Simulation summary

Q: What does DFT-PBE give for Ga$_{2}$TaNbN$_{4}$ (gallium tantalum niobium nitride) (space group P3m1) (ordered P3m1 structure with 10% unlike-atom pairs)?
A: The electronic density of states near the Fermi level (within about 0.4 eV) is 0.181 states/eV per atom and the energy relative to the P$\bar{6}$m2 ordering with 40% unlike pairs is 71.74 meV atom⁻¹.

Task: estimate the LDA (VWN) result for Hf2Pt3Se10 (space group P-3m1) (on the lattice of Ti2Pt3Se10).
Answer: electronic density of states near the Fermi level (within about 0.4 eV) 0.209 states/eV per atom

Task: estimate the WC result for KMnH$_{3}$ (potassium manganese hydride) (space group Pm$\bar{3}$m) (magnetic ordering: ferromagnetic) (remark: doubtful).
Answer: electronic density of states near the Fermi level (within about 0.4 eV) 0.337 states/eV per atom and DOS spin polarization near E$_{F}$ -63.06 %

Task: estimate the DFT-PBEsol result for CrNbS$_{4}$ (chromium niobium sulfide) (space group Cmmm) (alternating spin-up and spin-down (010) planes).
Answer: electronic density of states near the Fermi level (within about 0.4 eV) 0.515 states/eV per atom, largest atomic spin magnetic moment 2.110 μ_B and total energy with respect to the ferromagnetically initialized calculation -32.82 meV per Cr atom

Task: estimate the vdW-DF2 result for intermetallic SnIn (space group Imma) (remark: doubtful: it relaxed to a cell whose proportions differ from the given one's by over 8%).
Answer: electronic density of states near the Fermi level (within about 0.4 eV) 0.592 states/eV per atom and energy per atom referenced to the C2/m atomic arrangement 4.731 meV atom⁻¹

Task: estimate the PBEsol+D3(BJ) result for HgSTe$_{4}$ (space group Pmmn) (remark: doubtful).
Answer: electronic density of states near the Fermi level (within about 0.4 eV) 0.630 states/eV per atom

Task: estimate the DFT-PBEsol result for Ti$_{7}$NbN$_{8}$ (titanium niobium nitride) (space group C2/m) (+1% uniaxial strain parallel to [100]).
Answer: electronic density of states near the Fermi level (within about 0.4 eV) 0.418 states/eV per atom, strain energy E$_{s}$ 1.185 meV atom⁻¹ and longitudinal stress in uniaxial tension (+) or compression (−) 4.038 GPa

Q: What does DFT-PBEsol give for Ba$_{2}$LaAg$_{3}$O$_{6}$ (barium lanthanum silver oxide) (space group P4/mmm) (+4.5% (110) biaxial strain, out-of-plane dimension fixed) (remark: doubtful)?
A: The electronic density of states near the Fermi level (within about 0.4 eV) is 0.217 states/eV per atom.